Computed values

H-passivated Si(110) (initially one H per top-layer Si) with HF added at a coverage of 0.8 nm⁻², recoil ejection of F from the surface, momentum imparted along the outward normal to the topmost atom, F, held to the surface by 1 F-Si bond, 1.25 nm² surface cell at 0 K
functional: r2SCAN
remark: Bader's method divides the host's own bonds unreliably
pre-recoil average Bader net charge of the silicon atoms bonded to it: 1.35 e